Formula & Space group & System & Method & V/N [Å3/atom] \\
\hline
Sr$_{4}$SbCl$_{5}$ & #71 & - & PBEsol & 32 \\
MgCd3S2Se2 & R3m & -1% biaxial strain in the (0001) plane & HSE06 & 21 \\